Simulation summary

Calculations on Po6Bi5AsSe3 (Cm) with r²SCAN+D3(BJ) yield an average distance between As and its 6 nearest neighbours of 3.018 Å and an average distance between Bi and its 6 nearest neighbours of 3.097 Å. Calculations on monoclinic MoCrAs2P2 (Cm) with r2SCAN yield an average distance between As and its 6 nearest neighbours of 2.554 Å and an average distance between P and its 6 nearest neighbours of 2.533 Å.